{"compound": "Ni", "space_group": "Fm3̄m", "system": "bound vacancy–phosphorus pair, FM spin configuration", "method": "RPBE", "remark": "not checked against measurements", "log10 of the vacancies per host atom needed to trap half of the P (100 °C)": -45.6, "log10 of the vacancies per host atom needed to trap half of the P (400 °C)": -25.8, "log10 of the vacancies per host atom needed to trap half of the P (800 °C)": -16.7}
{"compound": "IrSi", "space_group": "Pnma", "system": "bound P–vacancy pair, with the vacancy on the Ir site,", "method": "r2SCAN+rVV10 on rescaled r2SCAN geometries", "remark": "not checked against measurements; the lowest interstitial has a host atom off its site, which may take a high barrier to reach; in the undisturbed crystal it would dissolve less, bind to vacancies more strongly and perhaps move faster", "log10 of the vacancies per host atom needed to trap half of the P (100 °C)": -26.2, "log10 of the vacancies per host atom needed to trap half of the P (400 °C)": -14.4, "log10 of the vacancies per host atom needed to trap half of the P (800 °C)": -8.9}
{"compound": "WC", "space_group": "P6̄m2", "system": "bound P–vacancy pair, with the vacancy on the W site,", "method": "r2SCAN+rVV10 on rescaled r2SCAN geometries", "remark": "not checked against measurements; the small cell strains the interstitial, raising its energy", "log10 of the vacancies per host atom needed to trap half of the P (100 °C)": -94.9, "log10 of the vacancies per host atom needed to trap half of the P (400 °C)": -52.9, "log10 of the vacancies per host atom needed to trap half of the P (800 °C)": -33.4}